crystal & symmetry & system & theory & ionization energy [eV] \\
\hline
rock salt SrO(110) slab & - & 3.6-Å-thick slab & GGA-PBEsol & 3.2 \\
CdZnSeTe(11$\bar{2}$0) slab & P3m1 & 8.6-Å-thick slab & GGA-PBE & 5.5 \\